With r2SCAN, we obtain for the Pd-Au-Bi compound Pd₂AuBi in Fm3̄m a d_NN(Pd–Au) of 2.87 Å and a d_NN(Pd–Bi) of 2.87 Å.
With r2SCAN+rVV10, we obtain for As1 Cu1 P1 Sr2 in Pmmn an electric field gradient (EFG) V_zz at strontium nuclei of -1.83 ×10²¹ V/m², a quadrupole asymmetry parameter for strontium of 0.73, a magnitude of the Sr quadrupole coupling constant of 13.5 MHz, a highest NQR transition frequency for Sr of 2.15 MHz, an electric field gradient (EFG) V_zz at copper nuclei of 6.19 ×10²¹ V/m² and a quadrupole asymmetry parameter for copper of 0.24.